DFT results

r2SCAN ΔSCF on r2SCAN+rVV10 geometries gives an O atom (in CH3O3S; bonded to S, and to Si of the surface) of the adsorbed product of the step OH* + MeSO3H → O3SMe* + H2O on amorphous SiO2 surface at a coverage of 4.1 OH per nm² (adsorbed at a surface density of 0.69 × 10¹⁴ per cm²) (remark: its lab check passed, but had no case like this; one small patch, and a learned potential made the glass; the surface is metastable, as it has a lower form; the product may have lower forms) a BE(O 1s) relative to E_vac of the surface prior to adsorption (single-line experimental calibration) of 539.45 eV, an EB(O 1s) − EB(substrate O 1s) of 1.24 eV, an initial-state contribution to the O 1s core-level shift relative to the substrate peak of 1.29 eV and an O 1s XPS shift due to final-state effects, measured from the substrate's own peak of -0.05 eV.